Computed values

| crystal | symmetry | case | experiment | functional | result |
|---|---|---|---|---|---|
| Hf4NbMoC6 | Amm2 | - | - | HISS+SOC | calculated VBM–CBM gap 0.00 eV |
| Mg5Y | P4/mmm | (101) surface, 16.7 Å film | - | r²SCAN | workfunction 3.61 eV |
| CoNi2Pt2 | R3m | - | - | GGA-PBEsol | lowest zone-center optical phonon frequency (negative if imaginary) 50.79 1/cm |
| AsBr5Cs2 | I4mm | K substituting for Cs, on 1 of 8 sublattice sites | - | GGA-PBEsol | calculated max. energy gap near EF 2.502 eV; calculated energy gap between occupied and unoccupied states 2.502 eV |
| (11-20) Cu2MgPdSc4 surface | R-3m | 9.3 Å thick film | - | r²SCAN | mean NN distance 2.699 Å; slab thickness between the outermost nuclei 7.773 Å; closest atom–atom distance 2.554 Å |
| alpha-Ga2O3 | R-3c | - | Ga2O3 (monoclinic, C2/m): formation enthalpy -1089.1 kJ/mol, or -2.2576 eV/atom (298 K) | r²SCAN+rVV10 | formation energy from the elements -2.14 eV atom⁻¹ |
| Cu2Pb3Ti3 | P-62m | - | - | GGA-PBEsol | V/N 18.4 Å^3/atom |
| Au2CsK3Sb2 | Pm | neutral antisite Au on the Cs sublattice, supercell size: 32 atoms, reference: pure elements | - | r²SCAN+D3(BJ) | formation enthalpy 1.34 eV |